Computed values

CsAlSe2 (C2/c) by PBEsol+D3(BJ) → conduction-band effective mass 0.26 mₑ
SiGe$_{5}$O$_{12}$ (Cm) by DFT-PBEsol → calculated direct band gap 3.536 eV
Ga$_{2}$Ir$_{4}$Sr$_{4}$SiGe (I4mm) by PET-OMat-S (machine-learned potential) → shear modulus (VRH average) 32.02 GPa, polycrystalline Young's modulus (Hill) 76.15 GPa, C$_{11}$ 146.9 GPa, C$_{12}$ 31.51 GPa, C$_{13}$ 21.62 GPa, C$_{33}$ 29.94 GPa
Mg2TiO4 (Imma), -1.6% biaxial strain in the (010) plane by DFT-PBEsol → ΔE vs. the undeformed cell 5.080 meV per atom, mean in-plane normal stress in the tension-positive convention -4.518 GPa
SnPb$_{5}$S$_{3}$Te$_{3}$ (P3m1), uniaxial [0001] strain of -1.2% by DFT-PBEsol (remark: doubtful: the gap is so narrow that the bands may be inverted) → conduction-band effective mass 0.12 mₑ
ZnMgSeTe (Cc) by PET-OMAD-S (machine-learned potential) → average volume per atom 27.2 A^3/atom
ScSb3Se4Te2 (Cm), -3% uniaxial strain along [010] by PET-OMat-S+D3(BJ) (machine-learned potential) → average volume per atom 27.4 A^3/atom
Rh5Pt (P-62m) by DFT-PBEsol (remark: without LO-TO splitting) → highest optical phonon frequency at Γ 240 cm-1